Calculated properties

Formula	System	Method	Shortest S–W distance between the molecule and the surface (S in the molecule, W in the surface) [Å]	Total Bader charge of the adsorbed molecule [e]
bare W(110)	CF3C2H4SH adsorbed, 1.13 nm² cell	r2SCAN+rVV10	2.42	-0.23